First-principles data

transition-state theory on rev-vdW-DF2//r2SCAN+rVV10 predicts that the etch step *Mo + *NH2 + HF(g) → *Mo-F + NH3(g) (HF turning NH2 into NH3; once the site has reacted with 2 HF) on clean β-Mo<sub>2</sub>N(001) surface (1.44 nm² cell) (remark: not checked against measurements; a barrierless path may exist; a higher saddle may lie on the way; its electronic state is in doubt; r2SCAN+rVV10's magnetism here may be an artefact; the products lie above the transition state; the surface is metastable, as it has a lower form) has a log10 of the gas-surface reaction rate per open site in s⁻¹ at 1 Torr and 600 °C, gas phase as the initial state of 4.6, a base-10 logarithm of the forward rate constant in s⁻¹ at 25 °C, with the adsorbed state as the initial state of 5.9, a base-10 logarithm of the forward rate constant in s⁻¹ at 250 °C, with the adsorbed state as the initial state of 9.0 and a base-10 logarithm of the forward rate constant in s⁻¹ at 600 °C, with the adsorbed state as the initial state of 10.7.
PBEsol gives a single Mg adatom at a densely packed step edge of Pt(100) (remark: the same calculation in r2SCAN+rVV10 missed its lab check on barriers) a terrace migration energy for hopping, upper terrace of 0.750 eV, a barrier to adatom hopping along the ascending step edge, on the lower terrace side of 0.454 eV, a descent saddle-point energy for the hop mechanism, relative to the upper-edge adsorption site of 0.922 eV, a Schwoebel barrier for hopping over the step edge (descent saddle less terrace saddle) of 0.285 eV, a step-descent barrier by exchange, from the upper step edge of 1.228 eV and an Ehrlich-Schwoebel (ES) barrier, exchange mechanism, as descent saddle minus terrace saddle of 0.592 eV.
one-shot HSE06 on r2SCAN+rVV10 orbitals and geometries gives a free-standing (10-10) film of 5 cation layers cut from hexagonal (P-3m1) La2O3 (indexed on a 3.9 × 3.9 × 6.1 Å cell, bare) (remark: not checked against measurements) a surface energy σ (mean of both faces) of 1.3 J m-2 and a relative energy with respect to bulk hexagonal P-3m1 of 397.5 meV per cation.
B2GP-PLYP-D3(BJ)//ωB97X-D3(BJ) predicts that gaseous Y(OH)(OEt)2 (name: diethoxo(hydroxo)yttrium) (remark: not checked against measurements) has an ionization energy without geometry relaxation of 9.51 eV, an adiabatic ionization energy (AIE) of 8.70 eV, a vertical electron affinity (VEA) of 0.19 eV, an adiabatic electron affinity of 0.42 eV and a vertical photodetachment energy of the anion of 0.62 eV.
RPBE//r2SCAN+rVV10 predicts that the reaction Cl* + H* → HCl(g) (recombinative desorption) at the two atoms of one dimer (Ga-Cl and As-H) on otherwise clean GaAs(001) c(4×4)α (the dimer is the middle one of its block, 1.28 nm² cell) (remark: not checked against measurements) has an energy of reaction to the separated products of 0.62 eV, an energy of reaction to the adsorbed products (desorption not included) of 0.65 eV and a product desorption energy of -0.03 eV.
ωB97M-V//ωB97X-D3(BJ) predicts that the gas-phase reaction MoH2Cp2 + Si(NH2)4 → MoH2(NH2)Cp + Si(NH2)3(cyclo[CHCHCHCHCH]) (second reactant: a molecular model of an amino group; surface modeled: silicon nitride) (remark: another of the model's groups binds in the highest saddle, which may lie too low) has a quantum tunnelling correction factor at 100 °C from the Eckart model for the highest transition state of 1, a quantum tunnelling correction factor at 200 °C from the Eckart model for the highest transition state of 1, a quantum tunnelling correction factor at 300 °C from the Eckart model for the highest transition state of 1 and a quantum tunnelling correction factor at 400 °C from the Eckart model for the highest transition state of 1.
r2SCAN ΔSCF on r2SCAN+rVV10 geometries gives a Ga atom (in C2H6Ga; bonded to 2 C, and to F and O of the surface) of reacted GaMe3 (split into C2H6Ga (on F and O) and CH3 (on Zn)) on fluorinated wurtzite ZnO(10-10), with 11.9 F per nm² (coverage 0.75 per nm²) (remark: its lab check passed, but had no case like this; the surface is metastable, as it has a lower form; its calibration, in a metal, may not carry over; other products may be lower) a Ga 2p3/2 BE (vs. E<sub>vac</sub> of the adsorbate-free surface, one-point calibration to experiment) of 1123.56 eV.
HSE06-D3(BJ)//r2SCAN+rVV10 gives the reaction N-AlMeCl* + N2H4 → N-AlCl(NHNH2)* + CH4 (co-reactant's ligand exchange; following N-H* + AlMe2Cl → N-AlMeCl* + CH4; the grafted Al is bonded to one N and two NH2 of the surface) on (0001) surface of β-Si<sub>3</sub>N<sub>4</sub> covered with NH<sub>2</sub> (6.0 nm⁻²) and NH (6.0 nm⁻²) (1.50 nm² cell) a theoretical thin-slab band gap including surface states before the reaction of 4.50 eV, an ε<sub>HOMO</sub> of the starting slab relative to the vacuum level of -5.42 eV, a lowest unoccupied energy level of the starting slab with respect to vacuum of -0.92 eV, a theoretical band gap E<sub>g</sub> of the thin slab with surface states at the transition-state geometry of 4.48 eV, a theoretical gap between the highest occupied and lowest unoccupied levels of the reacted thin slab (surface states included, any gaseous product removed) of 4.34 eV and a vacuum-aligned highest occupied eigenvalue of the slab in the final state without any gas-phase product of -5.16 eV.
RPBE//rev-vdW-DF2 predicts that the reaction Zr(cyclo[C(CH2)CHCHCHCH])* → Zr* + cyclo[C(CH2)CHCHCHCH]* on Si-terminated ZrSi2(021) (axes c < a < b) (remark: this method puts whole depositions too far uphill) has a reaction energy for separately adsorbed reactants and products of 1.79 eV.
r2SCAN+rVV10 gives the reaction N-H* + ZnEt2 → N-ZnEt* + C2H6 (first ligand exchange) on aminated monoclinic HfO2(001), with 3.8 bridging NH2 and 3.8 bridging OH per nm² (1.06 nm² cell) a length of the newly formed Zn–N bond in the product of 1.88 Å.
ωB97M-V/SMD//B3LYP-D4 gives the aqueous cleavage of the Si-O bond of Si(OH)2-O in the ring Si(OH)2O(SiH2O) (a cluster model of strained SiO2) by HF2⁻ with NH4⁺ (3 further explicit waters, etchant at 1 mol/L, its parts already together, associative path) (remark: this method missed its lab check) an electronic energy of the entrance-channel complex relative to the separated-reactant asymptote of -49.8 kJ/mol, a TS1 electronic energy relative to infinitely separated reactants (Si-F bond forming, H transferring) of -39.1 kJ/mol, an E<sub>elec</sub> rel. to isolated reactants (INT, adduct) of -92.1 kJ/mol, an electronic energy of the second transition state (Si–O bond breaking with hydrogen transfer) with respect to the isolated reactants of -86.2 kJ/mol and a relative electronic energy of the product complex (separated reactants set to zero) of -167.6 kJ/mol.
ωB97M-V//ωB97X-D3(BJ) gives the reactant complex of the gas-phase abstraction Ru(CH2CHCHCH2)(PhEt) + O → Ru(cyclo[C(CH2CH2)CHCHCHCHCH])(CH2CHCHCH2) + OH (triplet; PhEt: ethylbenzene) (remark: not checked against measurements) a relative enthalpy at 298 K (vs. separated reactants) of -195.3 kJ/mol.
r2SCAN predicts that cleavage fracture on (100) planes in orthorhombic PdSi (palladium monosilicide) (space group Pnma) (MnP-type structure, axes b < a < c, a corrugated cut whose sides interlock by 0.03 Å, with Pd outermost on both sides, reconstructed in a cell of 6.13 × 6.91 Å) (remark: not checked against measurements) has a work of cleavage into two relaxed surfaces with the energetically most favourable structure found at the r2SCAN level of 3.00 J m-2.
r2SCAN+rVV10 gives the reaction Si-O + HF → Si-F + H-O of one molecule with one Si-O bond in amorphous-phase CaMgSi<sub>2</sub>O<sub>6</sub> (at one 1.6 Å bond picked as typical, with the attacked Si bonded to 4 O, and the leaving O to 1 Si, 1 Mg and 1 Ca at angles of 118° and 144° to the bond, in the product) (remark: a learned potential made the glass; other bonds change too; the molecule splits at another bond first) a d(Si–O) between the attacked and leaving atoms of 3.18 Å, a Si–F_mol distance at the attacked Si of 1.64 Å, an internuclear distance r from the transferred H to the F of the attacking molecule of 1.64 Å and a distance between the leaving O and the transferred H of 0.96 Å.
dielectric-dependent range-separated hybrid r2SCAN predicts that Si substituting for Sn in free-standing monolayer SnO (remark: the same atoms are lower as another defect; such values missed their lab check) has a (+1/0) thermodynamic transition level above the valence band edge of 2.86 eV, a donor ionization energy (+1/0) of 2.76 eV, an absolute (+1/0) transition level (vacuum level = 0) of -4.20 eV, an acceptor ionization energy (0/−1) of 4.13 eV, a (0/−1) thermodynamic transition level below the conduction band edge of 1.49 eV and an absolute (0/-1) transition level (vacuum level = 0) of -2.93 eV.
LAK ΔSCF on r2SCAN geometries gives an O atom (neighbours In at 2.11 Å (which has 4 O), In at 2.18 Å (6 O), In at 2.19 Å (5 O), In at 2.23 Å (5 O); 2.67 Å from the defect) at an O vacancy holding one H (charge -1; as H on metal; the missing O was bonded to 3 In; nearest metals In at 1.7 Å, In at 1.9 Å, In at 2.2 Å, In at 3.3 Å and In at 3.7 Å) in amorphous ternary oxide containing indium and zinc in a mole ratio of 2 to 1 (remark: not checked against measurements; a learned potential made the glass; it may ionize in a larger cell; metals trap two of the electrons, and in HSE06 such forms are almost never as stable as charge +1; without the cell's charged background, about 0.2 eV higher per unit of positive charge) an O 1s core-level shift (CLS) from the mean O binding energy in the pristine film of 0.17 eV.